Simulation summary

Formula  System  Theory  Remark  Transition level below conduction band (+2/0) [eV]  Transition level above valence band (+2/0) [eV]
self-trapped holes (peroxide, charge state +2) in amorphous In-Ga-O (In:Ga = 1:1)  on atoms within a few Å of an O site at the top of the valence band, originally bonded to Ga at 1.87 Å, In at 2.04 Å, In at 2.23 Å  HSE06 (relaxed in HSE06)  a learned potential made the glass; not checked against measurements, and a related check on crystals missed; one site in one model  1.18  1.47